Calculated properties

Q: What does GGA-PBEsol give for InGa3As3Bi (#160)?
A: The computed bandgap energy is 0.00 eV.

Q: What does PBEsol+SOC give for titanium(III) oxyfluoride (TiOF) (#92)?
A: The computed bandgap energy is 0.00 eV.

Q: What does sX-LDA give for MgAg2GeSe4 (#42)?
A: The computed bandgap energy is 1.00 eV.

Q: What does mBEEF give for La4Al2O (#139) (at the lattice parameters of La4In2O)?
A: The computed bandgap energy is 0.00 eV.

Q: What does mBEEF give for SrGaTaSe5 (#15)?
A: The computed bandgap energy is 0.00 eV.

Task: estimate the r2SCAN meta-GGA result for pentavanadium octasulfide (V5S8) (#12).
Answer: computed bandgap energy 0.20 eV

Task: estimate the HSE12s result for W3S2Se2Te2 (#156) (ε_biax = -3% in the (0001) plane, all other strains zero).
Answer: computed bandgap energy 0.18 eV

Task: estimate the rev-vdW-DF2 result for Sn4S5Te3 (#156).
Answer: computed bandgap energy 0.00 eV

Q: What does GGA-PBEsol give for Y8ON (#5) (biaxial ε∥ = +1.5%, (010) plane)?
A: The computed bandgap energy is 0.00 eV.

Q: What does HSE06 hybrid DFT give for 2H-strontium nickelate (at p = 3 GPa)?
A: The computed bandgap energy is 3.02 eV.

Task: estimate the r2SCAN meta-GGA result for KBiCl6 (#166).
Answer: computed bandgap energy 0.70 eV

Task: estimate the r2SCAN meta-GGA result for double perovskite Ba2LuRuO6 (starting from the P-1 structure) (remark: not the ground state).
Answer: computed bandgap energy 0.80 eV

Task: estimate the r2SCAN meta-GGA result for Ga5As2Sb3 (#166).
Answer: computed bandgap energy 0.00 eV

Task: estimate the AM05 result for Au2Ag6Bi (#71) (at p = 3 GPa).
Answer: computed bandgap energy 0.00 eV

Q: What does vdW-DF-C09 give for Mo2WCo5Ni4 (#25) (at p = 6 GPa)?
A: The computed bandgap energy is 0.00 eV.

Task: estimate the GW (G0W0 from r2SCAN) result for MgCdSeTe (R3m) (-1% biaxial strain in the (10-10) plane).
Answer: computed bandgap energy 2.17 eV

Q: What does DFT-LDA give for HfTiTe4 (Imma)?
A: The computed bandgap energy is 0.00 eV.

Q: What does HSE06 hybrid DFT give for Pt4CoNi (P4/nmm) (+1.5% shear strain between [110] and [001])?
A: The computed bandgap energy is 0.00 eV.

Task: estimate the HSE06 hybrid DFT result for PbZn5S4Se2 (#156).
Answer: computed bandgap energy 0.65 eV

Q: What does GW (G0W0 from HSE06) give for C8H10N2O6 (#1) (at p = 3 GPa)?
A: The computed bandgap energy is 5.44 eV.

Task: estimate the WC result for MgCo6GaC2 (#225) (ferromagnetic order).
Answer: computed bandgap energy 0.00 eV

Task: estimate the HSE06 hybrid DFT result for W2Mo2SeTe7 (#8).
Answer: computed bandgap energy 1.17 eV

Task: estimate the HSE06 hybrid DFT result for In4Al3P5As2 (#160) ([11-20] axis strained uniaxially by +1%).
Answer: computed bandgap energy 1.70 eV

Task: estimate the HSE06+D3 result for Sn3Zr2SSe9 (P3m1) (+3% uniaxial strain along [11-20], other dimensions held).
Answer: computed bandgap energy 0.97 eV

Q: What does PBEsol+DMFT give for MnFeGe (Pmmn) (+1.6% biaxial strain in the (001) plane)?
A: The computed bandgap energy is 0.00 eV.

Task: estimate the vdW-DF-cx result for Ni2Se3 (Cmcm) (remark: doubtful: the gap is so narrow that the bands may be crossed or inverted).
Answer: computed bandgap energy 0.10 eV

Task: estimate the HSE06+D3(BJ) result for V2Se5 (Pmmn).
Answer: computed bandgap energy 0.85 eV

Q: What does r2SCAN meta-GGA give for K3Ba6SbAs2O3 (#12)?
A: The computed bandgap energy is 0.76 eV.

Task: estimate the DFT-LDA result for LiCrSe2 (#164).
Answer: computed bandgap energy 0.34 eV

Q: What does HSE06 hybrid DFT give for ZnSiSe (#156) (at p = 1 GPa)?
A: The computed bandgap energy is 0.00 eV.

Task: estimate the HSE06 hybrid DFT result for Sr2YVO6 (#14) (at p = 8 GPa).
Answer: computed bandgap energy 3.19 eV

Q: What does vdW-DF-cx give for Ir3PtCu (R3m) (at 2.5 GPa)?
A: The computed bandgap energy is 0.00 eV.